First-principles data

Within r²SCAN+rVV10, RuO4 adsorbed on a full inhibitor layer of trimethoxy(phenyl)silane (bound by SiPh(OMe)3 + H* → SiC8H11O2* + CH4O; 2.1 per nm²), less one molecule per cell, on amorphous SiO2 with 4.1 OH/nm² (cell footprint 1.45 nm²) (remark: one patch of a glass that a learned potential made; the reference layer relaxed to a lower form; the slab has a lower form) is found to have a shortest adsorbate–surface Ru–O distance (Ru of the adsorbate, O of the surface) of 3.12 Å, a precursor Ru height above the top non-hydrogen atom of the undisturbed layer of -3.0 Å and a net QTAIM (Bader) charge of the adsorbed species of -0.04 e.